Computed values

La2Si2O7 (No. 11), N on the O site (site 4 of 5), 1 out of 28
functional: r2SCAN
lattice constant a: 5.152 Å
lattice constant b: 8.701 Å
lattice constant c: 7.618 Å
mean distance from the doped site to its nearest neighbour: 1.712 Å
change in volume per atom: 0.931 %